Calculated properties

At the PBEsol level, the band of the Ru-C stretch of CH bonded to two C and Ru (mixed with the skeletal bend at CH bonded to two C and Ru; one mode per cell) at the reacting site after the step Ru(chd)(CO)3 → Ru(chd)(CO)2* + CO (chd = 1,3-cyclohexadiene) on hydroxylated (101) face of α-cristobalite SiO₂ with 4.9 OH nm⁻² present as single silanols (supercell cross-section 1.6 nm²) (remark: the product may have lower forms) shows an average length of the bonds undergoing the stretching vibration of 2.122 Å.

At the PBEsol level, the band of the symmetric Si-N stretch of NH bonded to two Si (mixed with the rock of CH3 bonded to Si; Si-C stretch of CH3 bonded to Si; one mode per cell) at the reacting site after the step N-H* + SiMe3(NMe2) → N-SiMe3* + HNMe2 on Si(100)-(2×1) with coadsorbed NH₂ and H (one pair per dimer, all NH₂ along one edge of the dimer row) (supercell cross-section 1.2 nm²) (remark: the product may have lower forms) shows an average length of the bonds undergoing the stretching vibration of 1.738 Å.

At the rev-vdW-DF2 level, the band of the antisymmetric N-C stretch of CH3 bonded to N (mixed with the rock of CH3 bonded to N; 2 modes per cell) at the reacting site after the step N-H* + HfCp(NMe2)3 → N-Hf(C5H5)(NMe2)2* + HNMe2 on β-Si₃N₄(0001) with 6.0 NH₂/nm² and 6.0 NH/nm² (supercell cross-section 1.5 nm²) (remark: the product may have lower forms) shows an average length of the bonds undergoing the stretching vibration of 1.456 Å.